Calculated properties

* Mg4S2I3Br [Cm], on the lattice of Mg4Se2I3Br: PBEsol+D3 hole mass (harmonic mean over directions) 0.557 m_e